{"formula": "Co", "sg": "Fm-3m", "case": "F-O pair (F off-centre on a vacant Co site and interstitial O), 108-site supercell, 3.79 Å apart, sharing 1 host neighbour, F beside 4 Co, O beside 6 Co", "xc": "DFT-r2SCAN", "change in relaxation volume upon pair formation [Å3]": -0.7, "maximum displacement d_max of the host atoms [Å]": 0.17, "net Bader charge of fluorine [e]": -0.75, "shortest F-Co interatomic distance [Å]": 2.07, "off-center displacement of F [Å]": 0.53, "net Bader charge of oxygen [e]": -1.16}
{"formula": "molybdenum (Mo)", "sg": "Im-3m", "case": "pair of substitutional magnesium (replacing molybdenum) and interstitial carbon atoms, 108-site supercell, 3.50 Å apart, sharing 2 host neighbours, C beside 6 Mo", "xc": "DFT-r2SCAN", "change in relaxation volume upon pair formation [Å3]": 0.0, "maximum displacement d_max of the host atoms [Å]": 0.39, "net Bader charge of magnesium [e]": 1.51, "shortest Mg-Mo interatomic distance [Å]": 2.78, "off-center displacement of Mg [Å]": 0.02, "net Bader charge of carbon [e]": -1.50}